DFT results

Formula & Space group & Theory & Result \\
\hline
CaAu8Bi3 & R3m & r2SCAN+rVV10 & calculated band-gap energy 0.00 eV \\
Sc₂PbSe₄ & Pnma, no. 62 & r2SCAN+rVV10, averaged at 300 K & average hole effective mass 1.01 mₑ \\
LaRbF₄ & Pnma, no. 62 & r2SCAN & G 26 GPa; Young's modulus 67 GPa \\
ScIrSb & Pnma & r2SCAN & average volume per atom 19.4 Å³/atom \\
Sc4GeTe3 & Cmmm & r2SCAN & average volume per atom 24.5 Å³/atom \\
TcTa & Pm3̄m, no. 221 & the Boltzmann equation for a metal (on r2SCAN's electron-phonon coupling, with PBEsol's spin-orbit correction) & electron mean free path λ (300 K) 47.4 nm; resistivity due to electron-phonon scattering at room temperature 3.99 μΩ·cm; r2SCAN resistivity of a square wire of width 8 nm at room temperature, including any spin-orbit correction 22.2 μΩ·cm; electron transport relaxation time τtr at room temperature (Drude model, r2SCAN, incl. any SOC correction) 44.7 fs; resistivity anisotropy ρ_max/ρ_min (r2SCAN, with any spin-orbit correction) 1.00; electrical resistivity due to phonon scattering at room temperature in the direction of highest conductivity (r²SCAN plus any spin-orbit coupling correction) 3.99 μΩ·cm \\
IrNiMg & P4₃22, no. 95 & r2SCAN & B0 172 GPa \\
fcc Ca & Fm-3m & r2SCAN & total magnetic moment per atom 0.00 μ_B/atom \\